PBEsol+SOC run on LiNbO3-type MgTiO3 in R3c, W substituting for Mg, 1 in 8 finished: net spin magnetic moment per cell = 1.977 μB, maximum atom-resolved spin moment = 1.199 μB, maximum absolute local orbital moment = 0.211 μB
HSE12s run on MoZnF₆ in No. 148, (11-20)-oriented surface, film thickness 10.4 Å finished: VBM depth below vacuum = 7.86 eV
hybrid DFT (HSE06) run on Rb5Au3O2 in Pbam, (100) surface, 7.3 Å film finished: surface energy γ = 0.22 J/m2
hybrid DFT (HSE06) run on Au3ZnSn3 in R-3, (0001) surface, 11.5 Å film finished: average DOS within approximately ±0.2 eV of the Fermi level = 0.350 states/eV per atom
DFT (r2SCAN) run on Mg6CoNiO8 in P4/mmm, neutral Mg vacancy (site 3 of 3), 32-atom cell, from the pure elements (remark: doubtful) finished: defect formation energy = 6.27 eV
DFT-PBEsol run on RbBr2Cl in Cm, (010) surface, 10.2 Å film finished: surface energy γ = 0.10 J/m2
MS-PBEl run on Pd₃NaSi₂ in No. 44, neutral vacant silicon site (VSi) (site 2 of 2), simulation box of 36 atoms finished: average DOS within approximately ±0.4 eV of the Fermi level = 0.281 states/eV per atom
DFT-PBEsol run on In₂PAs in No. 160, carbon dopant on a phosphorus site (CP) (site 1 of 4), sublattice concentration 1/12 (remark: doubtful: it relaxed to a cell whose proportions differ from the given one's by over 8%) finished: calculated E_gap (HOMO-LUMO) = 0.000 eV
DFT (r2SCAN) run on InGa2Al2BAs6 in Cm finished: formation energy per atom = -0.33 eV atom⁻¹
r2SCAN+SOC run on Al₂CuPt₃ in No. 123, silver dopant on a copper site (AgCu), sublattice concentration 1/4 finished: substitutional energy = 0.43 eV
DFT-PBEsol run on ZrW2O8 in Pmn21, F substituting for O (site 4 of 6), 1 in 32 finished: net spin magnetic moment per cell = 1 μB, maximum atom-resolved spin moment = 0.221 μB
r2SCAN+SOC run on Ti6CuAlGa in P-6 finished: mean atomic volume = 16.2 A^3/atom